Simulation summary

Formula	System	Theory	Remark	Average reaction energy per adsorbate (uncoated surface and gas as reference, negative = favourable) [eV]	Φ_bare [eV]
bare RuAl(110)	ordered monolayer of the thiol C6H5F9S (R-SH → RS* + ½ H2, R = 1H,1H,2H,2H-perfluorohexyl), 2.28 molecules per nm², 2 per cell	BEEF-vdW on rev-vdW-DF2 geometries	not checked against measurements; r2SCAN+rVV10's magnetism here may be an artefact	-2.18	4.92